DFT results

rev-vdW-DF2 run on an adlayer of atomic N on N-terminated ε-TaN(10-11), 1.12 nm² cell (remark: not checked against measurements; the surface itself rearranges; lies above a mixture of thinner and denser layers in rev-vdW-DF2) finished: E_form per adsorbate (mean, 8.0 nm⁻², N2(g) reference) = -0.18 eV, E_form per adsorbate (mean, 8.9 nm⁻², N2(g) reference) = -0.07 eV
RPBE//rev-vdW-DF2 run on an adlayer of CN on Co(0001), 0.85 nm² cell (remark: not checked against measurements; the surface itself rearranges) finished: coverage-dependent average formation energy per adsorbate, θ = 5.9 nm⁻², relative to CH4, NH3 and H2 in the gas phase = 2.80 eV, coverage-dependent average formation energy per adsorbate, θ = 7.1 nm⁻², relative to CH4, NH3 and H2 in the gas phase = 2.93 eV
rev-vdW-DF2 run on adsorbed CH3C layer on Mo–N-terminated β-phase Mo2N(001), lateral cell area: 1.08 nm² (remark: not checked against measurements) finished: integral formation energy per adsorbate at 0.9 nm⁻², CH4(g)/H2(g) references = 0.92 eV, integral formation energy per adsorbate at 1.9 nm⁻², CH4(g)/H2(g) references = 1.04 eV, integral formation energy per adsorbate at 2.8 nm⁻², CH4(g)/H2(g) references = 1.11 eV, integral formation energy per adsorbate at 4.6 nm⁻², CH4(g)/H2(g) references = 1.25 eV, integral formation energy per adsorbate at 5.6 nm⁻², CH4(g)/H2(g) references = 1.33 eV, integral formation energy per adsorbate at 6.5 nm⁻², CH4(g)/H2(g) references = 1.55 eV
RPBE//rev-vdW-DF2 run on an adlayer of OH on Co/Si-terminated CoSi(100), 1.17 nm² cell (remark: not checked against measurements) finished: integral formation energy per adsorbate at 0.9 nm⁻², H2O(g)/H2(g) references = -0.54 eV, integral formation energy per adsorbate at 3.4 nm⁻², H2O(g)/H2(g) references = -0.49 eV, integral formation energy per adsorbate at 5.1 nm⁻², H2O(g)/H2(g) references = -0.45 eV